First-principles data

BiClF2 (P4/mmm) | PBEsol (remark: doubtful: the cell and its end members may not have kept one structure) | excess enthalpy over a mechanical mixture of Pm-3m BiF3 and Pm-3m BiCl3: 1.891 meV atom⁻¹